Simulation summary

Within r2SCAN + spin-orbit coupling, electron transport in Mg2HfO4 (#12) is found to have a highest power factor over relaxation time (300 K) of 3.3 ×10¹⁰ W/(m K² s), a highest power factor over relaxation time (600 K) of 9.0 ×10¹⁰ W/(m K² s) and a highest power factor over relaxation time (900 K) of 16 ×10¹⁰ W/(m K² s).

Ag2PdF5 (#15) was studied in r²SCAN, where its net magnetic moment equals 0.00 μB/atom.

Within HSE06 + spin-orbit coupling, electron transport in strontium orthostannate (#64) is found to have a Seebeck coefficient at 600 K (doping 1e+18 per cm³) of -461 μV/K, a Seebeck coefficient at 600 K (doping 1e+19 per cm³) of -266 μV/K and a Seebeck coefficient at 600 K (doping 1e+20 per cm³) of -102 μV/K.

Cu2F5 (C2/c) was studied in r²SCAN, where its net magnetic moment equals 0.00 μB/atom.

Cs2CaH4 (I4/mmm) was studied in r²SCAN, where its volume equals 23.4 Å³/atom.

Within HSE06 + spin-orbit coupling, CdGa4Sb4S (#160) is found to have a undoped Seebeck coefficient with scattering by density of states (300 K) of -834 μV/K, a undoped Seebeck coefficient with scattering by density of states (600 K) of -432 μV/K and a undoped Seebeck coefficient with scattering by density of states (900 K) of -292 μV/K.

Within HSE06 + spin-orbit coupling, AgP15 (P-1) is found to have a undoped conductivity over relaxation time (best conducting, 900 K) of 0.00048 ×10¹⁸ per Ω m s, a undoped conductivity over relaxation time (second, 900 K) of 0.00032 ×10¹⁸ per Ω m s and a undoped conductivity over relaxation time (third, 900 K) of 0.00018 ×10¹⁸ per Ω m s.

Within HSE06 + spin-orbit coupling, electrons in Y4SnTe4 (C2/m) is found to have a Seebeck coefficient at 900 K (doping 1e+18 per cm³) of -55 μV/K, a Seebeck coefficient at 900 K (doping 1e+19 per cm³) of -58 μV/K, a Seebeck coefficient at 900 K (doping 1e+20 per cm³) of -78 μV/K and a Seebeck coefficient at 900 K (doping 1e+21 per cm³) of -60 μV/K.